Calculated properties

At the r2SCAN meta-GGA level, wurtzite AlN with 12.5% Be and 12.5% Ti on the cation sublattice (zero stress, single Al36Be6Ti6N48 SQS, homogeneous polarization switching via the nonpolar h-BN-like phase) (remark: not checked against measurements) shows a polarization reversal barrier of 155.9 meV per formula unit, an end-point energy difference of the switching path (final minus initial) at fixed dopant arrangement of -1.1 meV per formula unit and a ferroelectric polarization Ps along c, half of the total reversal 2P_s of 129.9 μC cm⁻².
According to binary-encounter-Bethe (BEB) theory on G0W0 levels//ωB97X-D3(BJ), gaseous Al(nPr)Cl2 (name: dichloro(propyl)aluminium) (remark: not checked against measurements) has a total electron-impact ionization cross section at 12 eV of 0.188 Å², a total electron-impact ionization cross section at 15 eV of 2.28 Å², a total electron-impact ionization cross section at 20 eV of 6.77 Å², a total electron-impact ionization cross section at 30 eV of 12.9 Å², a total electron-impact ionization cross section at 50 eV of 17.5 Å² and a total electron-impact ionization cross section at 70 eV of 18.3 Å².
At the r²SCAN on HSE06 geometries level, a La-on-Zr substitution complexed with a La-on-Zr substitution in ordered Hf0.5Zr0.5O2 (space group #7) (spin-1/2 center of approximate C1 symmetry in the -1 charge state, polar o-phase, Hf and Zr ordered on alternate (001) planes) (remark: this charge is never the stable one) shows an integrated spin density summed over all Hf sites of 0.00 electrons, an integrated spin density summed over all La sites of 0.04 electrons, an integrated spin density summed over all O sites of 0.99 electrons and an integrated spin density summed over all Zr sites of -0.02 electrons.
At the B3LYP-D4/C-PCM level, the first intermediate in the aqueous cleavage of the Si-N bond of Si(NH2)(OH)2-N(SiH3)2 (a cluster model of silicon nitride) by HO2⁻ (keeping its O-O bond) (3 further explicit waters, etchant at 1 mol/L, associative path; at this point: adduct) shows a Si–N_LG distance (LG: leaving group) of 1.780 Å.
According to HSE06 ΔSCF on r²SCAN geometries, an O atom (neighbours Zn at 1.86 Å (which has 4 O), Ga at 1.88 Å (4 O), Ga at 2.00 Å (5 O); 3.58 Å from the defect) at an O vacancy with one H 2.3 Å away (charge -1; as H on metal; the missing O was bonded to 2 In and 1 Ga; the metals nearest to the vacant site are Ga at 1.4 Å, In at 1.8 Å, In at 2.2 Å, Ga at 3.3 Å and Zn at 3.5 Å) in amorphous InGaZnO4 cooled from the melt at 3 K/ps (remark: not checked against measurements; a learned potential made the glass; metals trap two of the electrons, and in HSE06 such forms are almost never as stable as charge +1; without the cell's charged background, about 0.2 eV higher per unit of positive charge) has a ΔEB(O 1s) with respect to the pristine-film O average of -0.50 eV.
At the RPBE on rescaled rev-vdW-DF2 geometries level, Ir_Si in Ti5Si3(0001) (top surface layer, Si/Ti-terminated) (remark: the same calculation in rev-vdW-DF2 missed its lab check on pure metals; reference state: run without spin, though it may be magnetic) shows an energy of the impurity at this site relative to the same kind of site 5.1 Å deep (negative means more stable here) of -0.22 eV.
According to r2SCAN meta-GGA, an In-on-Al substitution in alpha-aluminium oxide (space group #167) (spin state with total moment 0 μB for defect charge 0 and 1 μB for defect charge -1) (remark: one charge is never the lowest (negative U); from an extrapolated curve; such barriers missed their lab check, and real ones can be far lower) has a classical barrier to electron trapping by the defect in charge state 0, from configuration-coordinate curves of 0.15 eV and an activation barrier for capture of an electron at charge 0, Marcus model of 0.16 eV.
According to transition-state theory on r²SCAN+rVV10, the reaction H* + H* → H2(g) (recombinative desorption) at facing atoms of two dimer rows (Ge-H and Sn-H) on H-covered Ge(001)-2×1 (2.56 nm² cell) (remark: this method missed its lab check on barriers) has a decadic logarithm of the kinetic constant for passing over the barrier, k in s⁻¹, at 300 °C of -0.6, a decadic logarithm of the kinetic constant for passing over the barrier, k in s⁻¹, at 400 °C of 1.5 and a decadic logarithm of the kinetic constant for passing over the barrier, k in s⁻¹, at 500 °C of 3.0.